First-principles data

Crystal, Case, Functional, Remark, Relative energy of the initial configuration (zero: neutral passivated defect alone + gaseous H2) [eV], Transition state (TS) energy with the non-interacting neutral passivated defect and H2 gas molecule as the reference [eV], Energy of the final configuration relative to an isolated uncharged passivated centre and one H2 molecule in vacuum [eV]
SiO2 on Si(001) (model 3), "Si dangling bond (backed by three Si, a centre of the Pb family) near the interface, 0.9 Å into the Si from interface 1, total charge 0, reaction: Si-H + H′2 → Si-H′ + HH′", r2SCAN, one path at one site in one model; the same calculation in HSE06 missed its lab check, 0.08, 2.64, 0.20
an O dangling bond (backed by two Hf) near the interface of amorphous HfO2 on monolayer MoS2, "1.5 Å into the amorphous HfO2 from interface 2, total charge 0, reaction: O-H + H′2 → O-H′ + HH′", RPBE, one path at one site in one model; may include a change elsewhere in the stack; not checked against measurements, 0.58, 2.42, 0.90
As dangling bond (back-bonded to two Ga and one Al) near the Al2O3/As-terminated GaAs(001) interface, "1.0 Å into the GaAs from interface 2, the lower As-terminated (001) face of GaAs against Al2O3, total charge 0, reaction: As-H + H′2 → As-H′ + HH′", RPBE, one path at one site in one model; not checked against measurements, 0.76, 2.25, 0.59